1. bare TiN(100) slab, reaction MoF6 → MoF6* (between the inhibitors) at a full inhibitor layer of aniline (bound by aniline → C6H6N* + ½ H2; 4.5 per nm²), in-plane cell area 1.78 nm²: r2SCAN+rVV10 (remark: not checked against measurements; the top may be a constrained point on the way into the layer) saddle-point energy relative to the isolated reactants 0.30 eV
2. pristine W(110), reaction HfCp(NMe2)3 → Hf(C5H5)(NMe2)2* + NMe2* (HfCp(NMe2)3 = (cyclopentadienyl)tris(dimethylamido)hafnium) at a full inhibitor layer of methanesulfonic acid (bound by MeSO3H → CH3SO3* + ½ H2; 6.1 per nm²), less one molecule per cell,, in-plane cell area 1.48 nm²: r2SCAN+rVV10 (remark: not checked against measurements; a lower path may exist; from a constrained structure, not a true saddle; the inhibitors move aside, over an unknown barrier) saddle-point energy relative to the isolated reactants 5.24 eV, activation barrier from the adsorbed state 6.10 eV, inhibitor-induced shift in transition-state energy (inhibited minus uninhibited surface, each at its best site) 8.20 eV
3. amorphous InGaZnO4 with 6.9 OH per nm², reaction [C6H5N]H* + Hf(NMe2)4 → [C6H5N]Hf(NMe2)3* + HNMe2 (Hf(NMe2)4 = tetrakis(dimethylamido)hafnium) at a full inhibitor layer of aniline (bound by aniline + OH* → C6H6N* + H2O; 4.3 per nm²), 1.16 nm² cell: HSE06-D3(BJ)//r2SCAN+rVV10 (remark: not checked against measurements; a higher saddle may lie on the way; from a constrained structure, not a true saddle; one patch of a glass that a learned potential made; the slab has a lower form) saddle-point energy relative to the isolated reactants 2.56 eV, activation barrier from the adsorbed state 3.42 eV
4. bare Cu(111), reaction HfCp(NMe2)3 → C11H22HfN3* + H* (by C-H scission; HfCp(NMe2)3 = (cyclopentadienyl)tris(dimethylamido)hafnium) at a full inhibitor layer of diethyl sulfide (bound by Et2S → C4H9S* + ½ H2; 2.7 per nm²), 1.48 nm² cell: rev-vdW-DF2//r2SCAN+rVV10 (remark: not checked against measurements; an unconfirmed saddle) saddle-point energy relative to the isolated reactants 0.80 eV, activation barrier from the adsorbed state 1.45 eV, inhibitor-induced shift in transition-state energy (inhibited minus uninhibited surface, each at its best site) 1.15 eV
5. amorphous Al2O3 surface with an OH density of 7.2 nm⁻², reaction O-H* + MoOCl4 → O-MoOCl3* + HCl at a full inhibitor layer of acetic acid (bound by AcOH + OH* → C2H3O2* + H2O; 5.4 per nm²), in-plane cell area 1.11 nm²: optB88-vdW//r2SCAN+rVV10 (remark: not checked against measurements; one patch of a glass that a learned potential made; the reference layer relaxed to a lower form; the slab has a lower form) saddle-point energy relative to the isolated reactants 1.88 eV, activation barrier from the adsorbed state 2.88 eV, inhibitor-induced shift in transition-state energy (inhibited minus uninhibited surface, each at its best site) 3.08 eV, reaction energy to the adsorbed products, relative to the separated reactants 0.52 eV, overall energy change of reaction from isolated reactants to isolated products 0.90 eV
6. amorphous MoO3, OH coverage 4.1 nm⁻² (native MoOx model), reaction Ru(dmbd)(CO)3 → C9H9O3Ru* + H* (by C-H scission; Ru(dmbd)(CO)3 = tricarbonyl(2,3-dimethylbutadiene)ruthenium), in-plane cell area 1.46 nm²: rev-vdW-DF2//r2SCAN+rVV10 (remark: r2SCAN+rVV10 missed its lab check on barriers; from a constrained structure, not a true saddle; one patch of a glass that a learned potential made) saddle-point energy relative to the isolated reactants 0.67 eV
7. amorphous HfO2 surface with an OH density of 6.7 nm⁻², reaction [CH3O3S]* + Hf(NMe2)4 → NMe2* + [CH3O3S]Hf(NMe2)3* (Hf(NMe2)4 = tetrakis(dimethylamido)hafnium) at a full inhibitor layer of methanesulfonic acid (bound by MeSO3H + OH* → CH3SO3* + H2O; 4.2 per nm²), less one molecule per cell,, in-plane cell area 1.19 nm²: r2SCAN+rVV10 (remark: not checked against measurements; from a constrained structure, not a true saddle; one patch of a glass that a learned potential made; the reference layer relaxed to a lower form) saddle-point energy relative to the isolated reactants -0.25 eV, activation barrier from the adsorbed state 0.65 eV
8. pristine Ru(0001), reaction CoCp(CO)2 → Co(C5H5)(CO)* + CO* (CoCp(CO)2 = dicarbonyl(cyclopentadienyl)cobalt) at a full inhibitor layer of acetylacetone (enol) (bound by Hacac → C5H7O2* + ½ H2; 2.5 per nm²), in-plane cell area 1.57 nm²: rev-vdW-DF2//r2SCAN+rVV10 (remark: not checked against measurements; its electronic state is in doubt; the inhibitors move aside, over an unknown barrier; the top may be a constrained point on the way into the layer) saddle-point energy relative to the isolated reactants 0.36 eV
9. a-Si3N4 with 4.3 NH2/nm² and 4.3 NH/nm², reaction [C5H7O2]* + HfCp2Me2 → Me* + [C5H7O2]Hf(C5H5)2Me (HfCp2Me2 = bis(cyclopentadienyl)dimethylhafnium) at a full inhibitor layer of acetylacetone (enol) (bound by Hacac + NH2* → C5H7O2* + NH3; 3.4 per nm²), in-plane cell area 1.16 nm²: r2SCAN+rVV10 (remark: not checked against measurements; from a constrained structure, not a true saddle; its edge-sharing tetrahedra may be unusually reactive; one patch of a glass that a learned potential made; the slab has a lower form) saddle-point energy relative to the isolated reactants 4.36 eV, activation barrier from the adsorbed state 5.12 eV
10. amorphous SiO2 surface with an OH density of 4.1 nm⁻², reaction [C6H5N]H* + MoO2Cl2 → [C6H5N]MoO2Cl* + HCl at a full inhibitor layer of aniline (bound by aniline + OH* → C6H6N* + H2O; 3.4 per nm²), in-plane cell area 1.45 nm²: rev-vdW-DF2//r2SCAN+rVV10 (remark: not checked against measurements; one patch of a glass that a learned potential made; the slab has a lower form) saddle-point energy relative to the isolated reactants 1.23 eV, activation barrier from the adsorbed state 1.73 eV, reaction energy to the adsorbed products, relative to the separated reactants 0.89 eV, overall energy change of reaction from isolated reactants to isolated products 0.76 eV
11. a-Si2N2O, reaction Si-N + NH3 → Si-NH2 + H-N of one molecule with one Si-N bond, a single typical 1.72 Å bond between the attacked Si (bound to 4 N) and the leaving N (bound to 3 Si, angles to the bond 118° and 128°): PBE0-D3(BJ) on r2SCAN+rVV10 geometries (remark: barely checked against measurements; a learned potential made the glass; probably about 0.2 eV too low, to judge by coupled cluster on molecules; the attacked bond doesn't fully break) relative TS energy ΔETS (w.r.t. the gas-phase reactant and guest-free glass) 2.55 eV, barrier height from the molecule's lowest-energy configuration adjacent to the bond 1.97 eV
12. Si(100)-(2×1), with one H on each dimer atom, reaction Si-H* + Si2Cl6 → Si-Cl* + SiH(SiCl3)Cl2, 1.18 nm² cell: ωB97M-V//r2SCAN+rVV10 with a CCSD(T) cluster correction (remark: r2SCAN+rVV10 missed its lab check on barriers) saddle-point energy relative to the isolated reactants 1.15 eV
13. Si0.5Ge0.5(100)-(2×1), with one Cl on each dimer atom, reaction Cl* + Si2H6 → H* + SiH2(SiH3)Cl, 1.22 nm² cell: HSE06-D3(BJ)//r2SCAN+rVV10 (remark: r2SCAN+rVV10 missed its lab check on barriers; a lower path may exist; one random arrangement of the alloy) saddle-point energy relative to the isolated reactants 1.07 eV
14. hydroxylated monoclinic ZrO2(-111) facet bearing 4.5 bridging OH groups per square nanometer, reaction [C2H3O2]* + MoO2Cl2 → Cl* + [C2H3O2]MoO2Cl* at a full inhibitor layer of acetic acid (bound by AcOH + OH* → C2H3O2* + H2O; 4.5 per nm²), less one molecule per cell,, in-plane cell area 1.33 nm²: HSE06-D3(BJ)//r2SCAN+rVV10 (remark: not checked against measurements; from a constrained structure, not a true saddle; the constraint may raise the top) saddle-point energy relative to the isolated reactants -0.42 eV, activation barrier from the adsorbed state 1.72 eV
15. bare C54-TiSi2(001), reaction Ru(tmm)(CO)3 → Ru(tmm)(CO)2* + CO* (Ru(tmm)(CO)3 = tricarbonyl(trimethylenemethane)ruthenium) at a full inhibitor layer of acetylacetone (enol) (bound by Hacac → C5H7O2* + H*; 2.6 per nm²), less one molecule per cell,, 1.57 nm² cell: optB88-vdW//r2SCAN+rVV10 (remark: not checked against measurements; from a constrained structure, not a true saddle; the inhibitors move aside, over an unknown barrier; the slab has a lower form) saddle-point energy relative to the isolated reactants -1.38 eV, activation barrier from the adsorbed state 0.14 eV, inhibitor-induced shift in transition-state energy (inhibited minus uninhibited surface, each at its best site) 0.80 eV
16. pristine Mo(110), reaction ZnEt2 → C4H9Zn* + H* (by C-H scission; ZnEt2 = diethylzinc) at a full inhibitor layer of (dimethylamino)trimethylsilane (bound by SiMe3(NMe2) → SiC5H14N* + ½ H2; 2.0 per nm²), in-plane cell area 1.54 nm²: rev-vdW-DF2//r2SCAN+rVV10 (remark: not checked against measurements; an unconfirmed saddle; the inhibitors move aside, over an unknown barrier) saddle-point energy relative to the isolated reactants -0.35 eV, activation barrier from the adsorbed state 0.57 eV, inhibitor-induced shift in transition-state energy (inhibited minus uninhibited surface, each at its best site) 1.07 eV